Within transition-state theory with Eckart tunneling on PBE0-D3(BJ)//ωB97X-D3(BJ), the gas-phase reaction MoO2Br2 + B(OH)(OSiH3)2 → MoO2(OB(OSiH3)2)Br + HBr (second reactant: a molecular model of boron's hydroxyl; surface modeled: silica) (remark: not checked against measurements; another of the model's groups binds in the highest saddle, which may lie too low) is found to have a log10 of the rate constant in cm³ molecule⁻¹ s⁻¹ (100 °C, high-pressure limit) of -23.2, a log10 of the rate constant in cm³ molecule⁻¹ s⁻¹ (200 °C, high-pressure limit) of -21.7, a log10 of the rate constant in cm³ molecule⁻¹ s⁻¹ (300 °C, high-pressure limit) of -20.7 and a log10 of the rate constant in cm³ molecule⁻¹ s⁻¹ (400 °C, high-pressure limit) of -20.0.